{"compound": "Zr6CoSi2", "space_group": "P31m", "method": "r2SCAN", "density of electronic states g(E) within roughly 0.4 eV on either side of the Fermi level [states/eV per atom]": 0.983}
{"compound": "ScHf5N6", "space_group": "C2/m, monoclinic", "method": "SCAN+rVV10", "density of electronic states g(E) within roughly 0.4 eV on either side of the Fermi level [states/eV per atom]": 0.287}
{"compound": "La8PtPd5", "space_group": "I-4, tetragonal", "method": "r2SCAN", "density of electronic states g(E) within roughly 0.4 eV on either side of the Fermi level [states/eV per atom]": 0.953}
{"compound": "Y3ZnAl2", "space_group": "P4/mmm", "method": "WC", "density of electronic states g(E) within roughly 0.4 eV on either side of the Fermi level [states/eV per atom]": 0.598}
{"compound": "Nb2AlC MAX phase", "space_group": "P63/mmc", "system": "Y substituting for Nb, 1 in 16", "method": "HSE06", "density of electronic states g(E) within roughly 0.4 eV on either side of the Fermi level [states/eV per atom]": 0.284}
{"compound": "Ag2La4HgSn", "space_group": "Pmmm", "system": "Sb substituting for Sn, 1 in 4", "method": "r2SCAN", "density of electronic states g(E) within roughly 0.4 eV on either side of the Fermi level [states/eV per atom]": 0.902}
{"compound": "HfNb2B4", "space_group": "Immm, orthorhombic", "system": "Ga_{B} (9-fold site), 1-in-20 replacement", "method": "r2SCAN+SOC", "density of electronic states g(E) within roughly 0.4 eV on either side of the Fermi level [states/eV per atom]": 0.175}
{"compound": "Ti6Ru5Ir", "space_group": "Immm, orthorhombic", "method": "PBEsol", "remark": "doubtful: it relaxed to a cell whose proportions differ from the given one's by over 8%", "density of electronic states g(E) within roughly 0.4 eV on either side of the Fermi level [states/eV per atom]": 0.484}
{"compound": "A15 Nb3Ir", "system": "Ga_{Ir}, 1-in-8 replacement", "method": "HISS", "density of electronic states g(E) within roughly 0.4 eV on either side of the Fermi level [states/eV per atom]": 0.484}
{"compound": "Mg2Rh", "space_group": "I4/mcm, tetragonal", "method": "PBEsol", "density of electronic states g(E) within roughly 0.4 eV on either side of the Fermi level [states/eV per atom]": 0.455}
{"compound": "Fr2CuF6", "space_group": "Fm-3m, cubic", "system": "Ag_{Cu}, 1-in-4 replacement", "method": "PBEsol", "density of electronic states g(E) within roughly 0.4 eV on either side of the Fermi level [states/eV per atom]": 0.368, "spin polarization near E_F [%]": 64.72, "net spin magnetization integrated over the cell [Bohr magnetons]": 4, "max. atomic spin moment m_s [Bohr magnetons]": 0.574}
{"compound": "AgCu7", "space_group": "Cmmm, orthorhombic", "method": "r2SCAN+SOC", "density of electronic states g(E) within roughly 0.4 eV on either side of the Fermi level [states/eV per atom]": 0.281}